Computed values

Nb5N2 in R-3m by r2SCAN meta-GGA -> density 8.09 g/cc, decomposition energy (negative if stable) 187 meV/atom, cohesive energy Ec 6.68 eV atom⁻¹, Fermi-level density of states 0.59 per eV per atom
Zr5BN4 in I4/m by r2SCAN meta-GGA -> magnetic moment per atom 0.00 μB per atom
GeSeS in R-3m by r²SCAN+rVV10 -> theoretical energy gap 0.00 eV
Ru2WO7 in P2_1/c by r²SCAN+rVV10 -> maximum local magnetic moment 0.87 Bohr magnetons
Ba3O2(O2) in Cmcm by r2SCAN meta-GGA -> theoretical min. direct gap 3.25 eV
AgNiFe9F30 in P-1 by r²SCAN+U -> maximum local magnetic moment 4.08 Bohr magnetons, μ_0M_s 0.06 T, energy change from FM to the most stable non-FM ordering -108 meV per magnetic atom
Ga2Si in P63/mmc by r2SCAN meta-GGA -> magnetic moment per atom 0.00 μB per atom
alpha-SrCr2O4 by r2SCAN meta-GGA -> formation energy from the elements -2.68 eV atom⁻¹
Ca2Sc2O5 in Pbam by r2SCAN meta-GGA -> magnetic moment per atom 0.00 μB per atom
Ir2MoO7 in P4_2/mmc by r²SCAN+rVV10 -> cell volume per atom 12.5 Å^3/atom
InZr3N5 in C2/m by r2SCAN meta-GGA -> formation energy from the elements -1.34 eV atom⁻¹
NiScSe in Immm by r²SCAN+rVV10 (remark: the magnetic order is undecided) -> maximum local magnetic moment 0.92 Bohr magnetons, μ_0M_s 0.05 T, magnitude of the spin polarization at the Fermi level 48 %
Sc2Te2S in Ibca by r²SCAN+rVV10 -> formation energy from the elements -1.57 eV atom⁻¹
Mn5Fe2S8 in P2 by r2SCAN meta-GGA -> formation energy from the elements -0.90 eV atom⁻¹
Mn2VS4 in P4_122 by r²SCAN+rVV10 (remark: the magnetic order is undecided) -> maximum local magnetic moment 4.06 Bohr magnetons, μ_0M_s 0.54 T, magnitude of the spin polarization at the Fermi level 100 %, energy change from FM to the most stable non-FM ordering -4 meV per magnetic atom
Mn2FeF6 in P4_2/mnm by r²SCAN+U -> largest altermagnetic band splitting 0.26 eV, avg. altermagnetic splitting ΔE_avg 0.056 eV, stabilization energy of the best altermagnetic state over the best non-altermagnetic state 6.3 meV per magnetic atom